rhombohedral Bi2Se3 (space group R-3m), interstitial Al, with the pure elements as reservoirs by rev-vdW-DF2 with HSE06 band edges (remark: a lower state may be missing; not checked against measurements) -> formation energy with the Fermi level at midgap -1.21 eV, q minimizing the formation energy E_f(q) at EF = Eg/2 above the VBM 3 e